Calculated properties

Q: What does DFT-PBEsol give for a (11-20) slab of CrCuS2 (space group R3m) (5.2 Å thick film)?
A: The E_surf is 0.78 J/m^2.